When tetragonal AlFe7 (space group P4/mmm, #123) is calculated with DFT (r2SCAN), the density is 7.16 g/cm³, the cohesive energy is 4.57 eV/atom and the states at Fermi level is 0.525 per eV per atom.
When ThFe2Ge2 (space group I4/mmm) is calculated with DFT (r2SCAN), the elongation of the equilibrium shape is 1, the flatness of the equilibrium shape is 1.45, the mean surface energy of the equilibrium shape is 1.252 J/m², the formation energy of a 5 nm particle is -0.240 eV per atom and the sphericity of the equilibrium shape is 0.89.
We ran DFT (r2SCAN) on orthorhombic BiLiSr (space group Pnma, #62) and found that its volume is 29.0 Å³ per atom.
When the (110) surface plane of tetragonal ordered Mg0.25Cd0.25Zn0.5S (space group I-42m, #121) is calculated with band alignment in G0W0 (on r²SCAN's bands) (remark: from the mean of two faces 0.5 eV apart), the ionisation energy by G0W0 is 7.54 eV and the margin for making oxygen at pH 7 by G0W0 is 2.28 eV.